Computed values

crystal; symmetry; case; theory; remark; result
A15 Cr₃Ge; -; Mn_{Ge} center, site fraction 1/8; BEEF-vdW; -; "near-Fermi-level density of states (DOS, window half-width ≈ 0.4 eV) 0.856 states/eV per atom; near-EF spin polarization 2.63 %; largest local magnetic moment (spin contribution) 1.930 μB"
V3Ag2; I4/mmm; (110) surface, 8.5 Å film; HSE06; -; near-Fermi-level density of states (DOS, window half-width ≈ 0.2 eV) 0.554 states/eV per atom
FeCo₂Ni₂(101̄1) surface; R3̄m; 6.4 Å slab; PBEsol; -; vacuum work function 4.7 eV
NiAu₃; C2/m; -; HSE12s; -; near-Fermi-level density of states (DOS, window half-width ≈ 0.4 eV) 0.321 states/eV per atom
RuIr6Ni; P4/mmm; neutral Ir vacancy (next to 8 Ir and 4 Ni), 32-atom cell; WC; -; near-Fermi-level density of states (DOS, window half-width ≈ 0.4 eV) 1.136 states/eV per atom
barium azide; P2₁/m; -; r²SCAN; -; cell volume per atom 16 Å³/atom
ScZrTi₂P₂; I4mm; -; LDA; -; near-Fermi-level density of states (DOS, window half-width ≈ 0.2 eV) 0.737 states/eV per atom
SrSnS₂(1 0 0) surface; Pmn2₁; 10.4 Å slab; WC; -; computed band gap Eg 0.5 eV
Y₃PTe₂; P3̄m1; -; r2SCAN+SOC; -; near-Fermi-level density of states (DOS, window half-width ≈ 0.2 eV) 0.437 states/eV per atom
Mo₄Co₃; P6/mmm; -; PBEsol; -; compression modulus 291 GPa
PdAu₉Ag₂; P4/mmm; -; MVS; -; near-Fermi-level density of states (DOS, window half-width ≈ 0.4 eV) 0.262 states/eV per atom
Rh₈Pd(1 1 0) surface; I4/mmm; 11.4 Å slab; HSE06; doubtful: it includes the strain energy of another functional's geometry; surface energy γ 2.7 J/m2
Hf₂V₃Fe; R3̄m; Vac_{Hf}⁰ center, 24 atoms/cell; SCAN; -; near-Fermi-level density of states (DOS, window half-width ≈ 0.4 eV) 1.169 states/eV per atom
MnZnFe₄O₈; F4̄3m; V_{Fe}⁰ center, 28-atom cell, chemical potentials of the pure elements; r²SCAN; doubtful; energy of formation 4.0 eV
CaPt3B; P-6m2; C substituting for B, 1 in 6; vdW-DF3-opt2; -; near-Fermi-level density of states (DOS, window half-width ≈ 0.4 eV) 0.258 states/eV per atom
MgCd₃S₂Te₂(0 1 0) surface; Cm; 4.3 Å slab; PET-MAD-S 1.6+D3(BJ) (machine-learned potential); -; surface energy γ 0.4 J/m2